DFT results

Formula  Case  Functional  Remark  Transition-state energy (relative to the separated reactants) [eV]  Activation barrier (from the adsorbed state) [eV]
amorphous SiO2 with 4.1 OH per nm²  reaction O-H* + Hf(NEtMe)4 → O-Hf(NEtMe)3* + HNEtMe (Hf(NEtMe)4 = tetrakis(ethylmethylamido)hafnium) at a full inhibitor layer of (dimethylamino)trimethylsilane (bound by SiMe3(NMe2) + H* → SiC3H9* + C2H7N; 2.8 per nm²), 1.45 nm² cell  rev-vdW-DF2//r²SCAN+rVV10  not checked against measurements; an unconfirmed saddle; one patch of a glass that a learned potential made; the slab has a lower form  1.33  1.94